Simulation summary

formula, space group, theory, result
TiMoN, No. 31, PET-OMAD-S (machine-learned potential), Hill-averaged shear modulus G_H 120.2 GPa; E_VRH 309.2 GPa; Poisson's ratio (Hill) 0.286; polycrystalline P-wave velocity 7.339 km/s; polycrystalline shear wave velocity 4.017 km/s; Debye temperature Θ_D from the average sound velocity 587.0 K
Si2STe3, No. 8, r2SCAN+rVV10, volume per atom 32.9 Å³ per atom